According to DFT-r2SCAN, ordered Cd0.5Hg0.5S in R3m, no. 160 (-2.4% biaxial strain in the (0001) plane) has an E(ε) − E(0) of 9.092 meV/atom and a mean in-plane stress σ_∥ (positive = tensile) of -2.272 GPa.
At the DFT-PBEsol level, NiCO3 in R-3c, no. 167 (-0.5% biaxial strain in the (0001) plane) shows a theoretical minimum direct energy gap of 1.501 eV.
At the GFN1-xTB (tight binding) level, Ga3AlN4 in P3m1 (+1% biaxial strain in the (10-10) plane) shows a mean atomic volume of 13.0 Å3/atom.
At the rSCAN level, ordered Ga0.5Al0.5P in P-4m2, no. 115 (+1.5% biaxial strain in the (001) plane) shows an E(ε) − E(0) of 4.069 meV/atom and a mean in-plane stress σ_∥ (positive = tensile) of 2.086 GPa.
At the HSE06@PBE level, RbCl in Pm-3m (+2.4% uniaxial strain along [110]) shows a theoretical energy gap of 6.36 eV. Measurements on unstrained RbCl (Fm-3m) find a band gap of 8.3 eV.
At the DFT-PBE level, Pd3Co3FeMn in P4mm, no. 99 (+1.6% biaxial strain in the (001) plane, other dimensions held) shows a theoretical energy gap of 0.00 eV.
According to PET-MAD-S 1.6 (machine-learned potential), ordered CuInS0.5Se1.5 in C2, no. 5 (+4.5% biaxial strain in the (100) plane) has an E(ε) − E(0) of 15.21 meV/atom and a mean in-plane stress σ_∥ (positive = tensile) of 2.208 GPa.
At the rSCAN level, ordered PtRuGe0.5Si1.5 in Pm, no. 6 (remark: doubtful) shows a density of states N(E) averaged over approximately E_F ± 0.2 eV of 0.076 states/eV per atom.